Calculated properties

Task: estimate the r2SCAN+rVV10 result for one NO molecule in phosphosilicate glass with one P to eight Si (modelled as Si32P4O74) (at one cell's bottleneck, in a ring of 9 Si, 1 P and 10 O atoms, centred 1.48 Å from the nearest atom of the undisturbed glass, closest contact N to O 2.53 Å) (remark: not checked against measurements; the glass is a bond-switching model; the search can miss sites where the gas takes an electron or reacts).
Answer: barrier to permeation (highest point of the easiest path through the glass, relative to the free gas) 0.65 eV, barrier to diffusion (highest point of the easiest path through the glass, relative to the lowest site) 1.05 eV and zero-point correction to the barrier to permeation 0.05 eV

Task: estimate the r2SCAN ΔSCF on HSE06 geometries result for an O atom (bonded to 2 Al at 1.69 to 1.70 Å with an angle of 136°; 3.7 Å from the defect's centre; 1.9 Å into the amorphous Al2O3 from the interface) at an O vacancy (charge +2; 4.2 Å into the amorphous Al2O3 from the interface) in a stack of a-Al2O3-coated a-In3GaZn2O8 (remark: atoms' shifts narrowly missed their lab check; one small model of the interface; includes a wider rearrangement of the stack).
Answer: core-level O 1s binding-energy shift (relative to the same atom without the defect) 0.18 eV